DFT results

We ran rev-vdW-DF2 on an ordered monolayer of the phosphonic acid C11H26NO3P (R-PO(OH)2 → RPO3H* + ½ H2, R = 11-aminoundecyl) on bare Mo(110) (4.09 molecules per nm², 2 per cell) (remark: this kind of calculation missed its lab check; such tilts were far too large) and found that its average chain tilt angle with respect to the surface normal is 43 °.
When an ordered monolayer of the alcohol C12H26O (R-OH → RO* + H*, R = dodecyl, H* on a surface anion) on uncoated rutile-phase SnO2(110) (4.66 molecules/nm², 2 per cell) is calculated with rev-vdW-DF2 (remark: this kind of calculation missed its lab check; sensitive to the slab's thickness; such tilts were far too large; protons moved, so the layer isn't quite the equation's product), the average chain tilt angle with respect to the surface normal is 37.5 °.